r2SCAN+rVV10 shifted to the HSE06 gap run on Ca6AsN2I3 (C2/m, #12) finished: onset of direct absorption at 1 per μm = 2.98 eV, calculated onset above band gap = 0.14 eV, onset of direct absorption at 10 per μm = 3.29 eV, direct absorption at 589 nm = 0.00 per μm, efficiency of an ideal solar cell 0.5 μm thick by direct absorption = 4.8 %
r2SCAN+U shifted to the HSE06 gap run on BaNiC2O6 (R-3m, #166) finished: onset of direct absorption at 1 per μm = 5.45 eV, calculated onset above band gap = 0.56 eV, onset of direct absorption at 10 per μm = 6.12 eV, direct absorption at 589 nm = 0.00 per μm, efficiency of an ideal solar cell 0.5 μm thick by direct absorption = 0.0 %